Simulation summary

At the PET-OMAD-S (machine-learned potential) level, AgAlZn2 in Pmmn, no. 59 shows a Hill-averaged shear modulus G_H of 20.30 GPa, a Hill Young's modulus E_H of 56.46 GPa, a VRH Poisson's ratio of 0.391, a v_L (polycrystal) of 3.936 km/s, a transverse acoustic velocity v_T in polycrystalline form of 1.668 km/s and a Debye temperature Θ_D from the average sound velocity of 227.1 K.
At the PET-OMat-S (machine-learned potential) level, Cr2HfMo2Zr in Imm2, no. 44 shows a Hill-averaged shear modulus G_H of 59.54 GPa, a Hill Young's modulus E_H of 160.6 GPa, a maximum zone-centre phonon frequency ω_max of the modelled cell of 336.1 cm-1, an alloy formation enthalpy from the F-43m parent compounds HfZrCr4 and HfZrMo4 of 19.66 meV per atom, a VRH Poisson's ratio of 0.348 and a v_L (polycrystal) of 5.215 km/s.
According to SevenNet-0 (machine-learned potential), Mg9InGa2 in P4/mmm has a Hill-averaged shear modulus G_H of 7.67 GPa, a Hill Young's modulus E_H of 21.60 GPa, a C11 of 52.98 GPa, a C12 of 32.78 GPa, a C13 of 32.62 GPa and a C33 of 51.50 GPa.
According to PET-OMat-S (machine-learned potential), CdHgZn2Te4 in P3m1 has a Hill-averaged shear modulus G_H of 15.83 GPa, a Hill Young's modulus E_H of 41.56 GPa, a C11 of 57.50 GPa, a C12 of 28.30 GPa, a C13 of 22.08 GPa and a C33 of 73.27 GPa.
At the MACE-MPA-0 (machine-learned potential) level, ordered CuGa0.5In1.5 in P-4m2, no. 115 shows a Hill-averaged shear modulus G_H of 18.06 GPa, a Hill Young's modulus E_H of 48.89 GPa, a C11 of 80.53 GPa, a C12 of 44.38 GPa, a C13 of 41.95 GPa and a C33 of 84.26 GPa.
At the PET-OMAD-S (machine-learned potential) level, C4HfSnZr2 in P3m1, no. 156 shows a Hill-averaged shear modulus G_H of 39.12 GPa, a Hill Young's modulus E_H of 108.0 GPa, a C11 of 216.2 GPa, a C12 of 140.2 GPa, a C13 of 114.3 GPa and a C33 of 188.0 GPa.
At the PET-OMAD-S (machine-learned potential) level, zincblende magnesium telluride shows a Hill-averaged shear modulus G_H of 8.98 GPa, a Hill Young's modulus E_H of 25.08 GPa, a C11 of 46.70 GPa, a C12 of 37.42 GPa, a C44 of 13.94 GPa and a VRH Poisson's ratio of 0.397.
According to SevenNet-l3i5 (machine-learned potential), NbPdGe in I4mm (remark: doubtful: it relaxed to a cell whose proportions differ from the given one's by over 8%) has a Hill-averaged shear modulus G_H of 23.23 GPa, a Hill Young's modulus E_H of 66.66 GPa, a C11 of 171.3 GPa, a C12 of 155.5 GPa, a C13 of 173.9 GPa and a C33 of 247.4 GPa.